{"compound": "Sr2YWO6", "space_group": "P21/c", "method": "r2SCAN+U", "W atomic magnetic moment μ(W) [μB]": 0.44}
{"compound": "WPt2", "space_group": "Cmcm, no. 63", "method": "r²SCAN", "E_form [eV atom⁻¹]": -0.34}
{"compound": "AgCrTiS4", "space_group": "I212121, no. 24", "method": "r²SCAN", "linear pressure coefficient of Eg [meV/GPa]": -29.2, "calculated volumetric deformation potential of the energy gap [eV]": 2.49, "calculated volume deformation potential of the minimum direct band gap [eV]": 2.49, "logarithmic volume derivative of the magnetic moment": 0.43, "bulk modulus under hydrostatic loading [GPa]": 85.3}
{"compound": "MgFeGaO4", "space_group": "Imma", "method": "r2SCAN+U", "elastic constant C44 [GPa]": 110, "elastic constant C55 [GPa]": 108, "elastic constant C66 [GPa]": 48.2}
{"compound": "ScVIr2Sb2", "space_group": "Pmn21, no. 31", "method": "HSE", "calculated bandgap [eV]": 0.93}
{"compound": "K4BaSi3O9", "space_group": "Ama2, no. 40", "method": "r²SCAN", "b-axis electron effective mass [mₑ]": 0.48, "conduction-band effective mass along a [mₑ]": 0.49, "electron effective mass along [001] [mₑ]": 0.50}
{"compound": "SrMgCuZn2", "space_group": "Imm2, no. 44", "method": "r²SCAN", "number of 3d electrons per copper atom in filled states": 9.9, "occupied Cu 3d band center relative to the Fermi level [eV]": -3.03, "number of 3d electrons per zinc atom in filled states": 10, "occupied Zn 3d band center relative to the Fermi level [eV]": -7.34}
{"compound": "Hf2CuSi2", "space_group": "C2/m, no. 12", "method": "r²SCAN", "real part of the dielectric function at 633 nm": 5.1, "imaginary dielectric function ε2(633 nm)": 19}
{"compound": "1T-LiTiS2", "method": "r²SCAN", "ε2^inter(3 eV)": 6.1, "ε2^inter(5 eV)": 9.4}
{"compound": "HfNiB3", "space_group": "Cmcm, no. 63", "method": "r²SCAN", "minimum B–B interatomic distance [angstrom]": 1.78, "Ni–B nearest-neighbor distance [angstrom]": 2.03, "Hf–B nearest-neighbor distance [angstrom]": 2.46}
{"compound": "ScHfPd4", "space_group": "C2/m, no. 12", "method": "r²SCAN", "V/N [Å3/atom]": 16.8}
{"compound": "La2Ni4GaP3", "space_group": "P-4m2, no. 115", "method": "r²SCAN", "V/N [Å3/atom]": 15.7}